Computed values

Compound & Case & Theory & Remark & Zr 3d5/2 XPS peak position on a binding-energy scale zeroed at the adsorbate-free surface's vacuum level and calibrated with one measured line [eV] \\
\hline
clean m-ZrO$_2$($\bar{1}$11) & surface Zr atom (bonded to 6 O, and to N of the adsorbate; 1.3 Å below the adsorbate-free surface's top heavy atom) beside intact adsorbed pyridine, coverage 0.75 per nm² & PBEsol ΔSCF on r2SCAN+rVV10 geometries & its lab check passed, but had no case like this; its calibration, in a metal, may not carry over; less sure for a transition metal in a compound & 186.40 \\